Calculated properties

| Crystal | Symmetry | Case | Functional | Remark | net spin moment [μ_B/atom] |
|---|---|---|---|---|---|
| Sc5TiIn6 | Immm | (001) surface, 6.6 Å film | DFT-HSE06 | - | 0.2 |
| tetragonal NpOs2Si2(100) | I4/mmm | 6.2 Å thick film | DFT-r2SCAN | doubtful: the cell isn't fully relaxed | 0.8 |
| L12 MnPd3 | Pm-3m | (111) surface, 11.1 Å film | MVS | - | 1.2 |
| Ca2MnO4 | - | thin film exposing the (010) face, thickness ≈ 14 Å, indices referred to the ordered cell, Pb substituted for the outermost Ca | DFT (LDA) | - | 0.4 |
| Hf2Co3Ge | - | thin film exposing the (10-10) face, thickness ≈ 9 Å, indices referred to the ordered cell, Mn substituted for the outermost Co | DFT-PBEsol | - | 0.3 |
| hexagonal Nb2CoAl3(10-10) | P63/mmc | 4.4 Å thick film | DFT-HSE06 | - | 0.2 |
| orthorhombic MnNi5(010) | Cmmm | 5.2 Å thick film | DFT-HSE06 | - | 1.4 |
| cubic ZrMnRh2(110) | Fm-3m | 8.9 Å thick film | DFT-r2SCAN | - | 1.1 |
| monoclinic FeCo3Pt | P21/m | - | DFT-r2SCAN | - | 1.8 |
| tetragonal Hf5TaFe4(110) | P4/mmm | 6.6 Å thick film | DFT-PBEsol | doubtful | 0.1 |
| rhombohedral TiV3O6 | R3 | - | DFT-PBEsol | - | 0.4 |
| tetragonal YMnFeGe2(100) | I-4m2 | 3.9 Å thick film | DFT-PBEsol | - | 0.9 |